Computed values

Compound  System  Method  Remark  Energy of the solute at its most stable segregation site minus that on a substitutional site in bulk MoSi2 [eV]
Al occupying Mo sites at the coincidence-lattice interface of tetragonal MoSi2(110) against N-terminated TaN(0001) (WC structure)  area per solute 0.71 nm², supercell with 4:9 surface cells, rotation angle 0.1°, in-plane strains in TaN of 2.8% and 2.5%  DFT (PBEsol)  not checked against measurements; an idealized interface, with no sites tried inside the TaN; a lower, rearranged form isn't counted  -3.79